formula  space group  system  theory  average nearest-neighbor outward relaxation at the defect site [Å]  maximum displacement of a host atom from its unrelaxed position [Å]
LiAl5O8  P4332  neutral O-site vacancy (next to 3 Al and 1 Li), 56-atom cell  r²SCAN  -0.029  0.150
Sn2Ge3Si7  Cm  neutral Si-site vacancy (site 2 of 7), 36-atom cell  r²SCAN  -0.413  1.825
Ti2Ir2Co2GaAl  P-4m2  neutral Al-on-Ga antisite, 32-atom cell  GGA-PBEsol  -0.013  0.018
LaSnSe  I4/mmm  neutral Sn-on-Se antisite, 30-atom cell  r²SCAN  0.188  0.316
Sc4Pt2PdCu  R-3m  neutral Pd vacancy, 32-atom cell  r²SCAN  -0.045  0.046
GaAl2N3  C2/m  neutral N-site vacancy (site 1 of 4), 48-atom cell  HSE  0.003  0.164
Y6ZnGeN8  P-42m  neutral N-site vacancy (next to 3 Y and 1 Zn), 32-atom cell  r²SCAN  0.093  0.255
HfPt4S2Se8  P-3m1  neutral S-site vacancy, 45-atom cell  r²SCAN+D3(BJ)  0.035  0.131